compound  space group  system  theory  remark  result
orthorhombic MgSiN2  Pna21  Al on Si's site  r2SCAN with HSE06 band edges  further charges may be stable  trap level Et − Ev (1-/0) 1.01 eV; trap depth Ec − Et (1-/0) 4.52 eV
boron nitride (BN)  P63/mmc  S interstitial migration, hexagonal, -2 charge state  DFT (r2SCAN)  -  Em in the (0 0 1) plane 0.91 eV